crystal; case; functional; remark; result
distorted bare cubic TaN(100) surface; "reaction C2H3O2* + H2 → AcOH + H* at a full inhibitor layer of acetic acid (bound by AcOH → C2H3O2* + ½ H2; 5.2 per nm²), 1.54 nm² cell, gas at 10 Pa"; transition-state theory on optB88-vdW//r²SCAN+rVV10; "r2SCAN+rVV10 missed its lab check on layers' densities and losses; a structure isn't fully relaxed; the ideal slab's distortion is peculiar to this cell; the top comes before the co-reactant splits"; "activation energy of the reaction from the adsorbed state, from the local Arrhenius slope at 250 °C 1.22 eV; common logarithm of the forward reaction rate coefficient (per second, from the adsorbed state) at 250 °C 0.7; log10 of the reverse rate constant in s⁻¹ at 250 °C 12.5; log10 of the reactive sticking probability at 250 °C -24.8"
bare W(110); "reaction Mo(cht)(CO)3 → Mo(cht)(CO)2* + CO* (Mo(cht)(CO)3 = tricarbonyl(cycloheptatriene)molybdenum) at a full inhibitor layer of butanal (bound by butanal → C4H7O* + ½ H2; 4.0 per nm²), 1.48 nm² cell, gas at 10 Pa"; transition-state theory on rev-vdW-DF2//r²SCAN+rVV10; "not checked against measurements; from a constrained structure, not a true saddle; the inhibitors move aside, over an unknown barrier; with estimated vibrations"; "activation energy of the reaction from the adsorbed state, from the local Arrhenius slope at 250 °C 1.76 eV; common logarithm of the forward reaction rate coefficient (per second, from the adsorbed state) at 250 °C -7.3; log10 of the reverse rate constant in s⁻¹ at 250 °C -1.5; log10(forward TOF / s⁻¹) at 250 °C, without the back reaction -17.9"
bare Ru(0001); "reaction Ru(EtCp)2 → C14H17Ru* + H* (by C-H scission; Ru(EtCp)2 = bis(ethylcyclopentadienyl)ruthenium) at a full inhibitor layer of CF3C2H4SH (bound by CF3C2H4SH → C3H4SF3* + ½ H2; 5.7 per nm²), 1.57 nm² cell, gas at 10 Pa"; transition-state theory on optB88-vdW//r²SCAN+rVV10; "not checked against measurements; from a constrained structure, not a true saddle; with estimated vibrations"; "activation energy of the reaction from the adsorbed state, from the local Arrhenius slope at 250 °C 6.86 eV; common logarithm of the forward reaction rate coefficient (per second, from the adsorbed state) at 250 °C -53.3; log10 of the reactive sticking probability at 250 °C -65.4"
amorphous MoO3 with 4.1 × 10¹⁴ OH/cm² (model of Mo native oxide); "reaction Ru(EtCp)2 → C14H17Ru* + H* (by C-H scission; Ru(EtCp)2 = bis(ethylcyclopentadienyl)ruthenium) at a full inhibitor layer of butanethiol (bound by BuSH + OH* → C4H9S* + H2O; 4.1 per nm²), 1.46 nm² cell, gas at 10 Pa"; transition-state theory on rev-vdW-DF2//r²SCAN+rVV10; "not checked against measurements; a higher saddle may lie on the way; a surface atom is drawn up, over an unknown barrier; from a constrained structure, not a true saddle; its electronic state is in doubt; one patch of a glass that a learned potential made; with estimated vibrations"; "activation energy of the reaction from the adsorbed state, from the local Arrhenius slope at 250 °C 2.50 eV; common logarithm of the forward reaction rate coefficient (per second, from the adsorbed state) at 250 °C -10.5; log10 of the reverse rate constant in s⁻¹ at 250 °C 5.6; log10(forward TOF / s⁻¹) at 250 °C, without the back reaction -17.7"
amorphous HfO2 with adsorbed O-Ru(C6H6)(chd·H)* (OH density 6.7 per nm²) from the addition of Ru(C6H6)(chd) to O-H* with no gas-phase byproduct; reaction Ru(C6H6)(chd·H)* + H2 → RuH(C6H6)* + chd·H2, 1.19 nm² cell, gas at 10 Pa; transition-state theory on rev-vdW-DF2//r²SCAN+rVV10; "not checked against measurements; a lower path may exist; one patch of a glass that a learned potential made; other bonds change too"; "activation energy of the reaction from the adsorbed state, from the local Arrhenius slope at 250 °C 0.82 eV; common logarithm of the forward reaction rate coefficient (per second, from the adsorbed state) at 250 °C 3.3; log10 of the reverse rate constant in s⁻¹ at 250 °C 10.3; log10 of the reactive sticking probability at 250 °C -9.1"
NH2-covered SiO2(101) in the α-cristobalite phase with an areal density of 4.9 NH2/nm²; reaction N-H* + RuCp2 → N-Ru(C5H5)* + CpH (RuCp2 = bis(cyclopentadienyl)ruthenium), 1.63 nm² cell, gas at 10 Pa; transition-state theory on HSE06-D3(BJ)//r²SCAN+rVV10; "r2SCAN+rVV10 missed its lab check on sticking probabilities; a higher saddle may lie on the way; the slab has a lower form; the surface is metastable, as it has a lower form"; "activation energy of the reaction from the adsorbed state, from the local Arrhenius slope at 250 °C 2.58 eV; common logarithm of the forward reaction rate coefficient (per second, from the adsorbed state) at 250 °C -12.7; log10 of the reverse rate constant in s⁻¹ at 250 °C 8.2; log10 of the reactive sticking probability at 250 °C -22.1"
pristine (100) surface of TiN; "reaction [CHO2]* + Mo(CO)6 → [CHO2]Mo(CO)5* + CO at a full inhibitor layer of HCOOH (bound by HCOOH → CHO2* + ½ H2; 5.6 per nm²), 1.78 nm² cell, gas at 10 Pa"; transition-state theory on r²SCAN+rVV10; "not checked against measurements; from a constrained structure, not a true saddle; its electronic state is in doubt; with estimated vibrations"; "activation energy of the reaction from the adsorbed state, from the local Arrhenius slope at 250 °C 1.74 eV; log10 of the attempt frequency for reaction from the adsorbed state in s⁻¹ at 250 °C 10.6; common logarithm of the forward reaction rate coefficient (per second, from the adsorbed state) at 250 °C -6.1"
bare Cu(111); "reaction [C5H4N]* + Ru(chd)(CO)3 → [C5H4N]Ru(chd)(CO)2* + CO (Ru(chd)(CO)3 = tricarbonyl(1,3-cyclohexadiene)ruthenium) at a full inhibitor layer of pyridine (bound by pyridine → C5H4N* + ½ H2; 4.7 per nm²), 1.48 nm² cell, gas at 10 Pa"; transition-state theory on optB88-vdW//r²SCAN+rVV10; "not checked against measurements; a surface atom is drawn up, over an unknown barrier; from a constrained structure, not a true saddle; with estimated vibrations"; "activation energy of the reaction from the adsorbed state, from the local Arrhenius slope at 250 °C 2.99 eV; common logarithm of the forward reaction rate coefficient (per second, from the adsorbed state) at 250 °C -14.8; log10 of the reactive sticking probability at 250 °C -28.4"
amorphous Al2O3 bearing 7.2 fluorine atoms per square nanometer; "reaction [C6H6N]H* + Ru(EtCp)2 → [C6H6N]Ru(EtCp)* + EtCpH (Ru(EtCp)2 = bis(ethylcyclopentadienyl)ruthenium) at a full inhibitor layer of aniline (bound by aniline → aniline*; 0.9 per nm²), 1.11 nm² cell, gas at 10 Pa"; transition-state theory on r²SCAN+rVV10; "not checked against measurements; an unconfirmed saddle; one patch of a glass that a learned potential made; the slab has a lower form; with estimated vibrations"; "activation energy of the reaction from the adsorbed state, from the local Arrhenius slope at 250 °C 2.02 eV; log10 of the attempt frequency for reaction from the adsorbed state in s⁻¹ at 250 °C 13.5; common logarithm of the forward reaction rate coefficient (per second, from the adsorbed state) at 250 °C -5.9; log10 of the reverse rate constant in s⁻¹ at 250 °C 7.7; log10 of the reactive sticking probability at 250 °C -16.8"
Mo (110), bare; "reaction MoF6 → MoF4* + F* + F* at a full inhibitor layer of aniline (bound by aniline → C6H6N* + ½ H2; 2.6 per nm²), 1.54 nm² cell, gas at 10 Pa"; transition-state theory on optB88-vdW//r²SCAN+rVV10; "not checked against measurements; each molecule is taken to wait as the bound ion; the adsorbed precursor is ionized, so this holds only at about one per cell; the inhibitors move aside, over an unknown barrier; with estimated vibrations"; "activation energy of the reaction from the adsorbed state, from the local Arrhenius slope at 400 °C 0.99 eV; common logarithm of the forward reaction rate coefficient (per second, from the adsorbed state) at 400 °C 4.9; log10(forward TOF / s⁻¹) at 400 °C, without the back reaction 4.1"
bare Si0.5Ge0.5(100), with buckled dimers (p(2×2)); reaction Si3H8 → SiH(SiH3)2* + H*, 1.22 nm² cell, gas at 10 Pa; transition-state theory on r²SCAN+rVV10; "this method missed its lab check on sticking probabilities; a lower path may exist; one random arrangement of the alloy"; "activation energy of the reaction from the adsorbed state, from the local Arrhenius slope at 250 °C 0.16 eV; log10 of the attempt frequency for reaction from the adsorbed state in s⁻¹ at 250 °C 11.6; common logarithm of the forward reaction rate coefficient (per second, from the adsorbed state) at 250 °C 10.1; log10 of the reverse rate constant in s⁻¹ at 250 °C -5.4; log10 of the reactive sticking probability at 250 °C -0.5"
amorphous Si3N4 with 4.3 NH2 and 4.3 NH per 100 Å² of surface; "reaction C8H18O3P* + H2O → OctPO3H2 + OH* at a full inhibitor layer of octylphosphonic acid (bound by OctPO3H2 + NH2* → PC8H18O3* + NH3; 4.3 per nm²), 1.16 nm² cell, gas at 10 Pa"; transition-state theory on optB88-vdW//r²SCAN+rVV10; "r2SCAN+rVV10 missed its lab check on layers' densities and losses; its edge-sharing tetrahedra may be unusually reactive; one patch of a glass that a learned potential made; the slab has a lower form"; "activation energy of the reaction from the adsorbed state, from the local Arrhenius slope at 250 °C 1.03 eV; common logarithm of the forward reaction rate coefficient (per second, from the adsorbed state) at 250 °C 3.4; log10 of the reverse rate constant in s⁻¹ at 250 °C 3.9; activation energy from the local Arrhenius slope for gaseous product desorption at 250 °C 2.30 eV; lg(k_des/s⁻¹) for gaseous product desorption, T = 250 °C -0.2; log10 of the reactive sticking probability at 250 °C -17.3"